DFT results

formula; case; functional; remark; smallest-magnitude principal value of the ²⁷Al hyperfine tensor [MHz]; intermediate-magnitude principal value of the ²⁷Al hyperfine tensor [MHz]; ²⁷Al principal hyperfine constant A_ii (largest in magnitude) [MHz]
AlN; complex formed by a substitutional zirconium impurity at the aluminum site and a substitutional carbon impurity at the nitrogen site (Zr_Al–C_N), charge +1, spin 1/2, about C3v symmetry, nucleus: Al with 4 N at 1.88 to 1.96 Å, 7.04 Å from the atom with the most spin; HSE; the isotropic part lacks core polarization; 0.35; 0.35; 1.53